Computed values

According to r²SCAN, an In atom (bonded to 6 O; 2.56 Å from the defect) at interstitial H (charge -1; as a hydroxyl; nearest metals In at 2.6 Å, Ga at 2.6 Å, In at 2.6 Å, In at 2.6 Å and Ga at 2.9 Å) in amorphous In-Ga-Zn-O (In:Ga:Zn = 3:2:1) (remark: not checked against measurements; a learned potential made the glass; it may ionize in a larger cell; metals trap two of the electrons, and in HSE06 such forms are almost never as stable as charge +1; without the cell's charged background, about 0.2 eV higher per unit of positive charge; with the core hole its sign may differ) has an initial-state contribution to the In 1s binding energy shift from the average over In atoms in the defect-free film of -0.25 eV and an initial-state In 1s core-level shift (CLS) from the same atom's binding energy in the pristine structure of 0.15 eV.